With r2SCAN, we obtain for La on the Hf site in monoclinic hafnium dioxide in P2$_1$/c, no. 14 (charge -1, atom: Hf with 7 O at 2.04 to 2.26 Å, 3.4 Å from the defect) a ground-state q$_{Bader}$(Hf) of 2.63 e and a Bader charge difference Δq of Hf (defective minus pristine crystal) of -0.02 e.